Calculated properties

| formula | symmetry | functional | formation energy [eV/atom] |
|---|---|---|---|
| C14H6S4 | C2/c, #15 | r²SCAN+rVV10 | 0.1 |